| Compound | Symmetry | Case | Theory | Remark | Result |
|---|---|---|---|---|---|
| Ti2InN MAX phase | - | As at the In position, 25% As | DFT-r2SCAN | - | near-Fermi-level density of states (DOS, window half-width ≈ 0.4 eV) 0.517 states/eV per atom |
| Cu1 In4 | No. 125 | (001) surface plane, 11.5 Å film | HSEsol | - | E_vac − EF 3.9 eV |
| Mg1 Ni1 Si1 | No. 129 | (100) surface plane, 3.8 Å film | DFT (LDA) | - | near-Fermi-level density of states (DOS, window half-width ≈ 0.2 eV) 0.636 states/eV per atom |
| Al6 As5 Sb1 | No. 156 | Hg at the Al position (site 6 of 6), 1 in 24 | DFT-PBEsol | - | computed max. energy gap near EF 0.705 eV; computed energy gap between occupied and unoccupied states 0.000 eV |
| Cu1 Mg1 O2 | No. 67 | neutral Mg-site vacancy, 32-atom cell, from the pure elements | SevenNet-l3i5 (machine-learned potential) | - | E_f 5.3 eV |
| Hf9BiSi5 | Cmmm | close pair | DFT-PBEsol | - | near-Fermi-level density of states (DOS, window half-width ≈ 0.4 eV) 0.615 states/eV per atom; pair interaction energy E_int (negative values indicate attraction) 0.100 eV |
| Au1 La2 O1 P2 | No. 12 | (110) surface plane, 4.0 Å film | HSEsol+SOC | doubtful: it includes the strain energy of another functional's geometry | surface energy per unit area 1.0 J m⁻² |
| beta-B3Si | - | Fe at the Si position (site 1 of 2), 1 in 8 | DFT-r2SCAN | - | substitutional energy 2.3 eV |